Simulation summary

PET-OMAD-S (machine-learned potential) gives PbNb2C in P63/mmc a single-crystal elastic constant C44 of 65.53 GPa, a Hill-averaged Poisson ratio of 0.300, a longitudinal wave speed cL in a polycrystal of 4.717 km s⁻¹, an aggregate shear-wave velocity VS of 2.523 km s⁻¹ and a θD from elastic constants of 331.4 K.
PET-MAD-S 1.6 (machine-learned potential) predicts that KMg2F5 in Immm has a formation enthalpy of -3.57 eV per atom.
HSE06 gives ditungsten carbide in P-31m (-0.8% strain applied along the [0001] axis) a theoretical band gap Eg of 0.00 eV. When unstrained W2C (orthorhombic, Pbcn) is measured, the band gap is 0 eV (metallic, no gap).
PET-OMat-S (machine-learned potential) gives AlScAgLiS4 in I-4 (constrained to the LiAgAlGaS4 lattice) a single-crystal elastic constant C44 of 14.98 GPa, a Hill-averaged Poisson ratio of 0.404, a longitudinal wave speed cL in a polycrystal of 4.952 km s⁻¹, an aggregate shear-wave velocity VS of 1.988 km s⁻¹ and a θD from elastic constants of 242.6 K.
r2SCAN gives CrGa in P213 (remark: not the ground state; doubtful) a D(E) averaged from about 0.2 eV below to about 0.2 eV above EF of 0.934 states/eV per atom.
PBEsol gives Na2MgSiS4 in I-42m a θD from elastic constants of 301.6 K.
r2SCAN predicts that Hf5Zr3Si8 in Pm has a D(E) averaged from about 0.4 eV below to about 0.4 eV above EF of 0.265 states/eV per atom.
MACE-MPA-0 (machine-learned potential) predicts that Cu6Pd2Pt in C2/m has a lowest Γ-point phonon frequency excluding acoustic modes (imaginary reported as negative) of 66.96 1/cm.
r2SCAN gives CoLa2MgO6 in R-3 (-0.8% strain applied along the [0001] axis) a D(E) averaged from about 0.2 eV below to about 0.2 eV above EF of 0.512 states/eV per atom, a spin polarisation in the vicinity of the Fermi level of -100 % and a maximum local spin moment of 0.764 μ_B.
PBEsol predicts that SrRuO3 in I4/mcm has a D(E) averaged from about 0.2 eV below to about 0.2 eV above EF of 0.529 states/eV per atom, a spin polarisation in the vicinity of the Fermi level of -20.11 % and a maximum local spin moment of 0.867 μ_B. Experiment gives SrRuO3 (perovskite, Pnma) an ordered moment of 1.4 μB (for Ru, neutron diffraction).
r2SCAN predicts that PdPt2Ta in Pmmn (+1.6% (001) biaxial strain, out-of-plane dimension fixed) has a D(E) averaged from about 0.2 eV below to about 0.2 eV above EF of 0.427 states/eV per atom, a strain energy of 14.43 meV/atom and an average in-plane stress (tensile positive) of 8.871 GPa.
HSE06 predicts that Mg3ZnIn2P2N8 in P1 (on the lattice of Mg3ZnGa2P2N8) has a theoretical direct gap Eg,dir of 3.713 eV and a hole effective mass mh* harmonically averaged over directions of 1.206 m0.
r2SCAN0 gives Mn2GaLiO6 in R3 (collinear AFM, moments changing sign from one (0001) plane to the next) a theoretical direct gap Eg,dir of 3.915 eV and a maximum local spin moment of 2.971 μ_B.
PBEsol predicts that Co2IrNb in Amm2 (+2% strain applied along the [010] axis) has a D(E) averaged from about 0.2 eV below to about 0.2 eV above EF of 0.833 states/eV per atom, a strain energy of 5.673 meV/atom and a uniaxial stress σ (positive in tension) of 7.145 GPa.
RPA@r2SCAN gives Al5Ni2Hf in I4/mmm a formation enthalpy of -0.52 eV per atom.
PBEsol gives InAgGd in P-62m a D(E) averaged from about 0.2 eV below to about 0.2 eV above EF of 0.548 states/eV per atom, a spin polarisation in the vicinity of the Fermi level of -15.83 % and a maximum local spin moment of 6.813 μ_B.
PET-OMat-S (machine-learned potential) gives RePd6Au2 in C2/m (+1% biaxial strain in the (010) plane) a strain energy of 1.609 meV/atom and an average in-plane stress (tensile positive) of 1.625 GPa.
optB86b-vdW gives NbHfSeTe3 in Pm a D(E) averaged from about 0.2 eV below to about 0.2 eV above EF of 0.538 states/eV per atom.
r2SCAN gives Al2FeV3C2 in P3m1 (under biaxial strain of +2% in the (0001) plane) a perpendicular strain ε⊥ along the (0001) normal of -1.334 %.
r2SCAN predicts that Ti6C3N2 in C2/m (under biaxial strain of -1% in the (010) plane) has a theoretical band gap Eg of 0.00 eV.
MACE-MPA-0 (machine-learned potential) gives Ni5PtFeMn in Amm2 a formation enthalpy of -0.16 eV per atom.
PBEsol gives RhTi in P4/mmm a D(E) averaged from about 0.2 eV below to about 0.2 eV above EF of 1.215 states/eV per atom, an average Fermi velocity of 3.579 10⁵ m/s, a G_VRH of 55.77 GPa, a Young's modulus (Voigt–Reuss–Hill average) of 153.7 GPa, a single-crystal elastic constant C11 of 298.2 GPa and a single-crystal elastic constant C12 of 148.5 GPa.
PET-OMat-S (machine-learned potential) predicts that Ga4N2PAs in P3m1 (P3m1 order with 10% unlike pairs) has an energy relative to the P3m1 ordering with 40% unlike pairs of -19.31 meV/atom.
r2SCAN predicts that Sn3Na2GeTe6 in C2/m has a formation enthalpy of -0.42 eV per atom.